Calculated properties

Pca2₁ HfO$_2$ with Ce on 12.5% of cation sites, the dopants filling neighbouring cation planes one after another along b (unstrained Hf$_{28}$Ce$_4$O$_{64}$ supercell) was studied in HSE06 on r2SCAN+rVV10 geometries (remark: not checked against measurements), where its calculated E$_{gap}$ (counting any defect levels) equals 3.93 eV.
e + SnCl$_4$(OH$_2$) → Cl + SnCl$_3$(OH$_2$)+ + 2e (dissociative ionization, gas phase) was studied in r2SCAN-D4//ωB97X-D3(BJ) (remark: not checked against measurements), where its thermodynamic threshold energy at 0 K equals 10.86 eV.
Within PBEsol, a free-standing [111] nanowire (d = 0.58 nm) of Pt (platinum) (space group Fm$\bar{3}$m, No. 225) (periodic cell containing 12 atoms) (remark: its moments gain little, and may vanish with more k-points) is found to have a largest atomic moment, m$_{max}$ of 0.34 Bohr magnetons, a minimum atomic magnetic moment m$_{min}$ (negative when opposite to the largest moment) of 0.25 Bohr magnetons and a Σμ_i over all atoms in the 12-atom cell of 3.78 Bohr magnetons.
An O atom (bonded to 2 In and 2 Ga; 2.48 Å from the defect) at an O vacancy (charge 0; the missing O was bonded to 2 In and 1 Ga; nearest metals In at 1.7 Å, In at 1.8 Å, Ga at 2.4 Å, In at 3.0 Å and Ga at 3.4 Å) in amorphous In-Ga-Zn-O (In:Ga:Zn = 3:2:1) was studied in LAK on r2SCAN geometries (remark: such values missed their lab check; a learned potential made the glass), where its ¹⁷O C_Q equals 3.12 MHz.
Sn on Ge's site in diamond-cubic Ge (space group Fd-3m) (neutral, 1e20 defects/cm³) was studied in r2SCAN + T-matrix and Boltzmann transport (remark: this method missed its lab check), where its phonon thermal conductivity at 300 K with the defect's mass mismatch but unchanged force constants equals 53.2 W/(m K) and its κ$_{lat}$ at 300 K with the defect modeled as a pure force-constant perturbation equals 56.4 W/(m K).
Within ωB97M-V//ωB97X-D3(BJ), the gas-phase dissociation SnCl3(OiPr) → SnCl2(OiPr) + Cl (remark: not checked against measurements) is found to have a BDE at 0 K of 3.61 eV.
P at the [1$\bar{1}$0]-tilt Σ3 (111) symmetric grain boundary in bcc Mo (interstitially segregated, 2.91 solute atoms per square nanometre) was studied in LAK + Landauer transport (remark: the same calculation in r2SCAN missed its lab check on pure metals' clean boundaries; may not be converged), where its change in specific resistance relative to the clean grain boundary equals 0.097 fΩ m², its AR equals 0.904 fΩ m², its mean electron reflection probability equals 51.2 % and its Landauer–Büttiker conductance per unit area equals 0.5668 ×10¹⁵ S/m².
The reaction SiMe2(NMe2)2 → SiMe2(NMe2)* + NMe2* (dissociative adsorption) on TiN(100) clean surface (1.16 nm² simulation cell) was studied in RPBE//r2SCAN+rVV10 (remark: r2SCAN+rVV10 missed its lab check on barriers; crowded by its periodic images; its electronic state is in doubt), where its activation energy from the adsorbed state equals 0.74 eV and its overall reaction barrier, maximum energy rise from any state to a subsequent state equals 1.64 eV.
Within r2SCAN, the C$_\text{Ti}$ defect in tetragonal perovskite barium metatitanate (remark: the perfect host is probably unstable at 0 K; this charge state isn't settled) is found to have a Bader charge of the C atom in charge state +3 of 2.27 e and a Bader charge of the C atom in charge state 0 of 2.29 e.
H interstitial in 4:1:1 (In:Ga:Zn) amorphous In-Ga-Zn oxide (charge +1 (hydroxyl), O–In bond lengths 2.12 and 2.20 Å, H to next O 1.7 Å) was studied in r2SCAN (remark: a learned potential made the glass; this method's wavenumbers just missed their lab check), where its ω(O-H), harmonic stretch equals 3211 cm⁻¹, its r(O–H) equals 0.989 angstrom and its Bader charge of H equals 0.62 e.
SiCl4 adsorbed on bare Cu(110) (coverage 0.93 per nm², intact) was studied in r2SCAN+rVV10 (remark: this method missed its lab check; at best metastable, as a reacted form is lower in r2SCAN+rVV10), where its binding energy to the surface (negative if bound) equals -0.64 eV.
Within HSE06, a C vacancy near the interface of SiO2 on the polar faces of 4H-SiC (3.1 Å into the 4H-SiC from interface 2, the C face, (000-1), of 4H-SiC against SiO2, at a site bonded to 4 Si, Fermi level at the VBM of 4H-SiC, against graphite) (remark: one site in one model; the carrier is trapped on other atoms nearby; not checked against measurements) is found to have an E$_{form}$(q = 0) of 4.48 eV.
The Y$_\text{Si}$ defect in Si$_2$ON$_2$ (disilicon dinitride oxide) (space group Cmc2$_1$, No. 36) (dopant-favourable growth limit, (Δμ_Y, Δμ_Si) = (-4.18, -1.6) eV with respect to the elements) was studied in r2SCAN with HSE06 band edges (remark: not converged with the cell's size; an unsure finite-size correction; not checked against measurements), where its formation energy at the VBM for charge state +3 equals 4.26 eV.
vacancy-compensated Zr-doped zinc-blende GaN (Zr on 6.25% and vacancies on 2.08% of cation sites) (relaxed lattice parameters and positions (zero stress), one Ga$_{44}$Zr$_3$N$_{48}$ SQS, no configurational averaging) was studied in r2SCAN (remark: not checked against measurements), where its ΔE relative to wurtzite equals 23.6 meV per formula unit.
Within r2SCAN, an O atom (bonded to 2 In and 1 Ga; 3.89 Å from the defect) at an O vacancy (charge +2; the missing O was bonded to 3 In and 1 Zn; nearest metals In at 1.8 Å, Zn at 2.2 Å, In at 2.4 Å, In at 2.6 Å and Zn at 3.3 Å) in InGaZnO$_4$ quenched into the amorphous state at 270 K ps⁻¹ (remark: such values missed their lab check; a learned potential made the glass; includes a lasting rearrangement of the glass) is found to have a ¹⁷O C_Q of 5.99 MHz and an asymmetry parameter η of the electric field gradient tensor of 0.48.
A metal with a share of the trapped electrons at interstitial H (charge -1; with two electrons trapped on metals) in amorphous In-Ga-Zn oxide (In:Ga:Zn = 5:1:3) was studied in LAK ΔSCF on r2SCAN geometries (remark: not checked against measurements; a learned potential made the glass; most sites may ionize in a larger cell; some sites aren't minima in HSE06; most sites include a lasting rearrangement of the glass; most sites are probably less stable than at charge +1), where its 1σ spread of the In 3d core-level binding-energy shift over 21 sites where that atom is In equals 0.25 eV.
Within B2GP-PLYP-D3(BJ)//ωB97X-D3(BJ), the gas-phase dissociative electron attachment e⁻ + CuH → Cu + H⁻ (remark: not checked against measurements) is found to have a thermodynamic threshold energy at 0 K of 2.08 eV.
The reaction O-AlMe2* → O-Al(CH2)* + CH4 (hydrogen transfer between ligands; following O-H* + AlMe3 → O-AlMe2* + CH4; the grafted Al is bonded to one O and one OH of the surface) on α-cristobalite SiO2(101) with 4.9 single silanols per nm² (1.63 nm² cell) was studied in ωB97M-V//r2SCAN+rVV10 with a CCSD(T) cluster correction (remark: not checked against measurements; a lower path may exist), where its activation energy equals 3.46 eV.
Within harmonic transition-state theory on rev-vdW-DF2, the loss of one H atom from adsorbed C$_2$H$_5$ to the Ir(211) surface, leaving C$_2$H$_4$* and H* (remark: this method missed its lab check on barriers) is found to have a decadic logarithm of the forward rate coefficient in s⁻¹ at 200 °C of 10.4, a decadic logarithm of the forward rate coefficient in s⁻¹ at 300 °C of 10.9, a decadic logarithm of the forward rate coefficient in s⁻¹ at 400 °C of 11.3 and a log10 of the reverse rate constant in s⁻¹ at 300 °C, per site at unit coverages of 4.3.
tetragonal (P42/nmc) Hf$_{0.5}$Zr$_{0.5}$O$_2$ co-doped with La on 6.25% and Ti on 3.12% of the cation sites, with compensating vacancies on 1.56% of the O sites (relaxed lattice parameters and positions (zero stress), one Zr$_{15}$Hf$_{14}$La$_2$TiO$_{63}$ SQS, no configurational averaging) was studied in HSE06 on r2SCAN+rVV10 geometries (remark: not checked against measurements), where its calculated E$_{gap}$ (counting any defect levels) equals 5.19 eV.
OH-for-N substitution in a suspended h-BN monolayer was studied in HSE06 (remark: the conduction band edge is a weakly bound state; such values missed their lab check), where its (2+/0) transition level below the conduction band equals 5.78 eV.
Within r2SCAN+rVV10 on rescaled rev-vdW-DF2 geometries, Cl in place of one Si atom 5.4 Å below the Sc-terminated ScSi(010) surface (axes c < a < b) (remark: the same calculation in rev-vdW-DF2 missed its lab check on pure metals; run without spin, though it may be magnetic) is found to have a ΔE for host + HCl(g) → host with Cl replacing one Si + ½ H$_2$(g) + Si(s) of 1.00 eV.
Within ωB97M-V//ωB97X-D3(BJ), gaseous Co(acac)2 (name: bis(acetylacetonato)cobalt) (remark: not checked against measurements; the double hybrid and the other functionals disagree; a ground state's spin is unsure) is found to have an adiabatic electron affinity (AEA) of 0.07 eV and an anion vertical electron detachment energy (VEDE) of 0.56 eV.
Within ωB97M-V//ωB97X-D3(BJ), the gas-phase dissociation ZrF4⁻ → ZrF3 + F⁻ (remark: not checked against measurements) is found to have a 0 K dissociation energy of 3.93 eV.
the aqueous reaction of water with the SiGe model cluster SiH(GeH$_3$)F-GeH$_3$ that breaks the Si–Ge bond (associative pathway in pure water, 3 extra explicit H2O) was studied in ωB97M-V/SMD//B3LYP-D4 (remark: this method missed its lab check; in ωB97M-V/SMD it lies below a neighboring minimum, so is no barrier from that side), where its free energy of activation from the separated reactants to the first transition state at 25 °C (Si–O bond formation with 2 hydrogen transfers) equals 67.2 kJ mol⁻¹ and its ΔG(separated reactants → H-transfer TS3) at 25 °C equals 59.1 kJ mol⁻¹.
W adatom on free-standing 1H-MoS$_2$ monolayer with a MoS_3 vacancy cut from the upper face, one Mo removed with three of its S neighbours was studied in RPBE on r2SCAN+rVV10 geometries (remark: not checked against measurements; leaving the opening costs more), where its through-sheet diffusion barrier from above, starting at the landing site equals 0.12 eV and its permeation barrier through the sheet from the lower side, relative to the adsorption site where the atom lands equals 0.37 eV.
The reaction GeCl4 → GeCl3* + Cl* on bare Si(100) in the p(2×2) buckled-dimer reconstruction (1.18 nm² periodic slab model) was studied in optB88-vdW//r2SCAN+rVV10 (remark: not checked against measurements), where its energy of the adsorbed products relative to the separated reactants equals -3.28 eV.
The reaction O-H* + Hf(NMe2)4 → O-Hf(NMe2)3* + HNMe2 (Hf(NMe2)4 = tetrakis(dimethylamido)hafnium) at a full inhibitor layer of aniline (bound by aniline + OH* → C6H6N* + H2O; 4.2 per nm²) on amorphous HfO$_2$ with 6.7 OH per 100 Å² of surface (1.19 nm² periodic slab model) was studied in r2SCAN+rVV10 (remark: a surface atom is drawn up, over an unknown barrier; an unconfirmed saddle; one patch of a glass that a learned potential made), where its length of the reacting H–N bond in the transition-state structure equals 1.64 angstrom, its length of the reacting Hf–O bond in the transition-state structure equals 2.65 angstrom, its length of the reacting O–H bond in the transition-state structure equals 1.05 angstrom and its length of the reacting Hf–N bond in the transition-state structure equals 2.18 angstrom.
the gas-phase dissociative electron attachment e⁻ + Sn(OMe)4 → Sn(OMe)3⁻ + OCH3 was studied in r2SCAN-D4//ωB97X-D3(BJ) (remark: not checked against measurements), where its thermodynamic threshold energy at 0 K equals -0.18 eV.
Within ωB97X-D3(BJ), the post-reaction complex in the gas-phase reaction of WF$_6$ with Si(NH$_2$)$_4$ to give W(NH$_2$)F$_5$ and SiF(NH$_2$)$_3$ (singlet; second reactant: a molecular model of an amino group; surface modeled: silicon nitride) is found to have a Si-F bond distance (bond that forms during the reaction) of 1.61 angstrom and a Si-F MBO (bond formed on reaction) of 1.09.
the splitting of the SiH(OH)-Si bond by F⁻ at a (100)-type edge atom of a water-solvated ten-atom silicon cage with dangling bonds saturated by hydrogen (associative attack at 1 molar etchant, with 3 more water molecules included explicitly) was studied in ωB97M-V/SMD//B3LYP-D4 (remark: this method missed its lab check), where its ΔG‡ component at 25 °C from the electronic energy in vacuum equals -109.4 kJ mol⁻¹, its continuum solvation correction ΔΔG_solv to the free-energy barrier at 25 °C equals 80.5 kJ mol⁻¹, its zero-point vibrational energy (ZPVE) contribution to the Gibbs energy of activation at 25 °C equals 11.8 kJ mol⁻¹, its thermal enthalpy correction to ΔG‡ (excluding ZPE) at 25 °C equals -3.2 kJ mol⁻¹ and its entropic barrier −TΔS‡ at 25 °C equals 64.9 kJ mol⁻¹.
An O atom (bonded to 2 In and 2 Zn; 2.99 Å from the defect) at an O vacancy (charge +2; the missing O was bonded to 3 In and 1 Zn; nearest metals Zn at 1.7 Å, In at 2.6 Å, In at 2.7 Å, In at 2.8 Å and Zn at 3.2 Å) in a-In-Zn-O (cation ratio In:Zn = 1:3) was studied in HSE06 on r2SCAN geometries (remark: such values missed their lab check; a learned potential made the glass; includes a lasting rearrangement of the glass), where its ¹⁷O C_Q equals -1.60 MHz.